First-principles data

Within r²SCAN, CaMnSi (#129) is found to have an average Ca Bader charge of 1.35 e, an average Mn Bader charge of 0.38 e and an average Si Bader charge of -1.74 e.
CeUO4 (#166) was studied in r2SCAN+U, where its average Ce Bader charge equals 2.20 e, its average U Bader charge equals 2.85 e and its average O Bader charge equals -1.26 e.
Within r²SCAN, Ni5PdAl6 (#65) is found to have an average Ni Bader charge of -1.76 e, an average Pd Bader charge of -2.25 e and an average Al Bader charge of 1.84 e.
MgRh4Ir (#12) was studied in r²SCAN, where its average Mg Bader charge equals 1.59 e, its average Rh Bader charge equals -0.35 e and its average Ir Bader charge equals -0.17 e.